O8TlV3 [No. 11] was studied in r²SCAN, where its calculated density equals 4.92 g/cc, its signed distance to the hull of all other phases (positive above) equals -4 meV/atom and its cohesive energy E_c equals 5.57 eV/atom.
Ag2Cl2Pt4Sb6Sr7 [No. 166] was studied in r2SCAN+rVV10, where its calculated density equals 7.02 g/cc, its signed distance to the hull of all other phases (positive above) equals 32 meV/atom, its cohesive energy E_c equals 4.28 eV/atom and its density of states at the Fermi energy equals 0.38 per eV per atom.
Within r²SCAN, Al3Co [No. 194] is found to have a formation enthalpy of -0.37 eV/atom. In the lab, Al3Co (phase not stated) shows a formation enthalpy of -36.4 kcal/mol (298 K).
Li2FeO2 [Immm] was studied in r2SCAN+U, where its formation enthalpy equals -1.85 eV/atom.